With DFT-PBEsol, we obtain for the neutral Ag self-interstitial (Ag_i) in triclinic Ag7Al in No. 2 (24-atom cell, Ag-rich) an E_form of 2.4 eV.